Simulation summary

PBEsol with ACBN0's U's run on perovskite RhLaO3, with r2SCAN cell and atomic positions finished: calculated bandgap = 0.99 eV [experiment: band gap = 1.35 eV]
HSE06+D3 run on Al2MgO4 spinel finished: calculated minimum vertical gap between the valence and conduction bands = 7.46 eV